CH3CH2C(ads) on RuAl(100) with Al termination was studied in RPBE//rev-vdW-DF2 (remark: the same calculation in rev-vdW-DF2 missed its lab check), where its formation energy (against CH4(g) and H2(g)) equals 4.06 eV.
Within ωB97M-V/C-PCM//B3LYP-D4, Ge–Si bond cleavage in GeH(SiH3)2-SiH3 (a cluster model of SiGe) by F⁻ in aqueous solution (direct mechanism with no adduct intermediate, 3 additional explicit waters, etchant concentration 1 mol/L) (remark: this method missed its lab check; the change with temperature is unreliable; ωB97M-V's barriers for Ge and SiGe are far above those from measured etch rates) is found to have a log10 of the Eyring rate per bond in s⁻¹ (80 °C, 1 mol/L of etchant) of -14.5.
Within rev-vdW-DF2 on r2SCAN+rVV10 geometries, one Ni atom on an ideal, vacancy-free GaSe ML membrane (freestanding) (remark: not checked against measurements) is found to have a barrier to pass through the sheet from its deepest site of 1.33 eV.
Cl replacing N (Cl_N) in monoclinic ordered Sc0.125Al0.875N in Cm, #8 (ordered-alloy cell, site 2a, Al coordination number 4, mean interatomic distance to these Al atoms 1.94 Å) was studied in r2SCAN with HSE06 band edges + a polaron self-interaction correction (remark: a charge may not be stable; such peaks were too low in GaN), where its emission peak if radiative (hole capture at charge +1) equals 3.90 eV.